Calculated properties

r²SCAN+rVV10//rev-vdW-DF2 gives CHCCCH(ads) on Ir(100) (remark: the same calculation in rev-vdW-DF2 missed its lab check on binding energies) a ΔG of adsorption at 200 °C and a pressure of 10 Pa, harmonic adsorbate model of -4.33 eV, a ΔG of adsorption at 300 °C and a pressure of 10 Pa, harmonic adsorbate model of -4.04 eV and a ΔG of adsorption at 400 °C and a pressure of 10 Pa, harmonic adsorbate model of -3.75 eV.
r²SCAN+rVV10//rev-vdW-DF2 predicts that SiCl3OC(CH3)(CHC(CH3)(O)) adsorbed on Ni/Si-terminated NiSi(010) (axes b < a < c) (remark: the same calculation in rev-vdW-DF2 missed its lab check on binding energies; a lower, chelated state may have been missed) has a ΔG of adsorption at 200 °C and a pressure of 10 Pa, harmonic adsorbate model of -1.30 eV, a ΔG of adsorption at 300 °C and a pressure of 10 Pa, harmonic adsorbate model of -0.97 eV and a ΔG of adsorption at 400 °C and a pressure of 10 Pa, harmonic adsorbate model of -0.65 eV.
rev-vdW-DF2 gives Al(N(CH3)2)2Cl/NiAl(100) (Al-terminated) (remark: this method missed its lab check on binding energies) a ΔG of adsorption at 200 °C and a pressure of 10 Pa, harmonic adsorbate model of -1.98 eV, a ΔG of adsorption at 300 °C and a pressure of 10 Pa, harmonic adsorbate model of -1.65 eV and a ΔG of adsorption at 400 °C and a pressure of 10 Pa, harmonic adsorbate model of -1.33 eV.
r²SCAN+rVV10//rev-vdW-DF2 gives CH3N(CH3)CH2CHCH2 adsorbed on Al/Cu-terminated θ-CuAl2(101) (remark: the same calculation in rev-vdW-DF2 missed its lab check on binding energies) a ΔG of adsorption at 200 °C and a pressure of 10 Pa, harmonic adsorbate model of -0.41 eV, a ΔG of adsorption at 300 °C and a pressure of 10 Pa, harmonic adsorbate model of -0.11 eV and a ΔG of adsorption at 400 °C and a pressure of 10 Pa, harmonic adsorbate model of 0.19 eV.
r²SCAN+rVV10//rev-vdW-DF2 gives Al(N(CH3)2)3 adsorbed on Al/Cu-terminated η2-CuAl(001) (axes b < c < a) (remark: the same calculation in rev-vdW-DF2 missed its lab check on binding energies) a ΔG of adsorption at 200 °C and a pressure of 10 Pa, harmonic adsorbate model of -1.79 eV, a ΔG of adsorption at 300 °C and a pressure of 10 Pa, harmonic adsorbate model of -1.48 eV and a ΔG of adsorption at 400 °C and a pressure of 10 Pa, harmonic adsorbate model of -1.18 eV.
rev-vdW-DF2 gives SiCl2 adsorbed on Rh(100) (remark: this method missed its lab check on binding energies; some starts fell apart, so it may be short-lived) a ΔG of adsorption at 200 °C and a pressure of 10 Pa, harmonic adsorbate model of -2.29 eV, a ΔG of adsorption at 300 °C and a pressure of 10 Pa, harmonic adsorbate model of -2.03 eV and a ΔG of adsorption at 400 °C and a pressure of 10 Pa, harmonic adsorbate model of -1.78 eV.
rev-vdW-DF2 predicts that Co/Si-terminated CoSi2(110) with adsorbed HMe-amd (HMe-amd: N,N'-dimethylacetamidine) (remark: this method missed its lab check on binding energies) has a ΔG of adsorption at 200 °C and a pressure of 10 Pa, harmonic adsorbate model of -0.34 eV, a ΔG of adsorption at 300 °C and a pressure of 10 Pa, harmonic adsorbate model of -0.02 eV and a ΔG of adsorption at 400 °C and a pressure of 10 Pa, harmonic adsorbate model of 0.29 eV.